a parallel bilayer of GaSe-type InTe in AbbA BccB stacking, sites lettered from the bottom, anions in capitals / HSE06 on r2SCAN+rVV10 geometries (remark: not checked against measurements) / theoretical band gap: 1.7 eV
bilayer of H-MoSeTe (Te-Mo-Se from the bottom) on H-MoSeTe (Se-Mo-Te from the bottom) in AbA BaB stacking, site order: bottom to top, uppercase = anion / optB86b-vdW (remark: not checked against measurements) / theoretical band gap: 1.1 eV
bilayer of GaSe-type Ga2SSe (Se-Ga-Ga-S from the bottom) on GaS in AbbA BccB stacking, stacking listed bottom to top, anions in uppercase, layers strained to a common in-plane lattice constant / optB86b-vdW (remark: not checked against measurements) / theoretical band gap: 1.8 eV
monoclinic (P21/c) Hf0.25Zr0.75O2 with Sc on 12.5% of the cation sites and compensating vacancies on 3.12% of the O sites, stress-free, one quasi-random Zr21Hf7Sc4O62 cell / HSE06 on r2SCAN+rVV10 geometries (remark: not checked against measurements) / theoretical band gap (counting any defect levels): 5.0 eV
6-layer MoS$_2$ stacked AbA CaC AbA CaC AbA BcB from the bottom up, site order: bottom to top, uppercase = anion / rev-vdW-DF2 (remark: not checked against measurements) / theoretical band gap: 0.9 eV
polar orthorhombic (Pca21) ZrO2 with La on 3.12% of the cation sites and H on 1.56% of the anion sites, stress-free, one quasi-random Zr31LaO63H cell / HSE06 on r2SCAN+rVV10 geometries (remark: not checked against measurements) / theoretical band gap (counting any defect levels): 5.4 eV
bilayer of GaSe-type Ga2SeTe (Te-Ga-Ga-Se from the bottom) on SnSe2 in AbC AccA stacking, stacking listed bottom to top, anions in uppercase, layers strained to a common in-plane lattice constant / HSE06 on r2SCAN+rVV10 geometries (remark: not checked against measurements) / theoretical band gap: 0.4 eV
Ge- and Ce-codoped o-ZrO$_2$ (Pca2₁), Ge at 6.25% and Ce at 6.25% of the cation sublattice, σ = 0, single SQS configuration, Zr$_{28}$Ge$_2$Ce$_2$O$_{64}$ / HSE06 on r2SCAN+rVV10 geometries (remark: not checked against measurements) / theoretical band gap (counting any defect levels): 4.0 eV
perovskite (BaTiO$_3$)_8 cell with Zn occupying 1 and Nb occupying 2 of the Ti positions, most stable of the configurations tested, unstressed, monoclinic Cm / DD-PBE0 on r2SCAN+rVV10 geometries (remark: not checked against measurements) / theoretical band gap: 3.5 eV
bilayer of GaSe-type Ga2SeTe (Te-Ga-Ga-Se from the bottom) on ZrSe2 in AbC BccB stacking, stacking listed bottom to top, anions in uppercase, layers strained to a common in-plane lattice constant / LDA (remark: not checked against measurements; rough, as the gap is nearly or fully closed; a negative gap means that bands overlap) / theoretical band gap: -0.1 eV
Ba- and Ta-codoped o-Hf$_{0.5}$Zr$_{0.5}$O$_2$ (Pca2₁), Ba at 3.12% and Ta at 6.25% of the cation sublattice, stress-free, single Zr$_{15}$Hf$_{14}$Ta$_2$BaO$_{64}$ special quasirandom structure, collective polarization reversal through the Pbcm intermediate with oxygen crossing the cation planes / HSE06 on r2SCAN+rVV10 geometries / theoretical band gap (at the transition state): 5.0 eV
Ca+W co-substituted ZrO$_2$ with the tetragonal P42/nmc structure (cation-site fractions: 3.12% Ca, 3.12% W), σ = 0, single SQS configuration, Zr$_{30}$CaWO$_{64}$ / r2SCAN (remark: not checked against measurements) / theoretical band gap (counting any defect levels): 3.5 eV
tetragonal (P42/nmc) ZrO2 with Sr on 3.12% of the cation sites, compensating vacancies on 1.56% of the O sites and uncompensated vacancies on 3.12% of the O sites, stress-free, one quasi-random Zr31SrO61 cell / HSE06 (remark: not checked against measurements; the tetragonal cell is distorted, and is tetragonal only on average) / theoretical band gap (counting any defect levels): 2.0 eV
monoclinic (P21/c) ZrO2 with Ho on 18.8% of the cation sites and compensating vacancies on 4.69% of the O sites, stress-free, one quasi-random Zr26Ho6O61 cell / r2SCAN+rVV10 (remark: not checked against measurements; 4f levels left out) / theoretical band gap (counting any defect levels): 4.0 eV
3R-like MoSi$_2$N$_4$ homobilayer with the stacking sequence AbBcBbA BcCaCcB, compressive normal stress of 2 GPa across the layers, letters run bottom to top, capital letters denote anions / HSE06 on r2SCAN+rVV10 geometries (remark: not checked against measurements) / theoretical band gap: 2.2 eV
4-layer GaSe stack with AbbA BccB AbbA BaaB stacking, site order: bottom to top, uppercase = anion / HSE06 on r2SCAN+rVV10 geometries (remark: not checked against measurements) / theoretical band gap: 2.1 eV
zinc blende ZnO doped with In on 8.33% of cation sites, charge-compensated by cation vacancies on 4.17% of cation sites, σ = 0, single SQS configuration, Zn$_{42}$In$_4$O$_{48}$ / HSE06 on r2SCAN+rVV10 geometries (remark: this method missed its lab check) / theoretical band gap (counting any defect levels): 2.2 eV
Mg+Nb co-substituted ZrO$_2$ with the tetragonal P42/nmc structure (cation-site fractions: 6.25% Mg, 12.5% Nb), σ = 0, single SQS configuration, Zr$_{26}$Nb$_4$Mg$_2$O$_{64}$ / r2SCAN+rVV10 (remark: not checked against measurements) / theoretical band gap (counting any defect levels): 3.4 eV
monoclinic (P21/c) Hf0.5Zr0.5O2 with Y on 6.25% of the cation sites and H on 3.12% of the anion sites, stress-free, one quasi-random Hf15Zr15Y2O62H2 cell / HSE06 on r2SCAN+rVV10 geometries (remark: not checked against measurements) / theoretical band gap (counting any defect levels): 5.5 eV
orthorhombic antipolar HfO$_2$ (space group No. 61, Pbca) containing yttrium on 12.5% and molybdenum on 6.25% of its cation sites, σ = 0, single SQS configuration, Hf$_{26}$Y$_4$Mo$_2$O$_{64}$ / HSE06 on r2SCAN+rVV10 geometries (remark: not checked against measurements) / theoretical band gap (counting any defect levels): 3.0 eV
B1 CaO with 1 substitutional Be on the Ca sublattice per 16-formula-unit supercell, R3m structure at its equilibrium lattice parameters / DD-PBE0 on r2SCAN+rVV10 geometries (remark: not checked against measurements) / theoretical band gap: 6.3 eV
Nd/Al co-doped SrTiO$_3$ perovskite (6 Nd replacing Sr and 6 Al replacing Ti per 8 f.u.), one quasi-random cell, stress-free, space group Amm2 / r2SCAN+rVV10 (remark: not checked against measurements; 4f levels left out) / theoretical band gap: 3.2 eV
a (110) superlattice of perovskite SrTiO3 and SrZrO3, 2 and 2 cation planes in turn, stress-free, space group Pc / DD-PBE0 on r2SCAN+rVV10 geometries (remark: not checked against measurements) / theoretical band gap: 4.5 eV
tetragonal (P42/nmc) HfO2 with Be on 3.12% of the cation sites and compensating vacancies on 1.56% of the O sites, clamped to the polar phase's (111) plane at -2% biaxial strain, in its own lowest orientation, one quasi-random Hf31BeO63 cell / HSE06 on r2SCAN+rVV10 geometries (remark: not checked against measurements; the tetragonal cell is distorted, and is tetragonal only on average) / theoretical band gap (counting any defect levels): 6.0 eV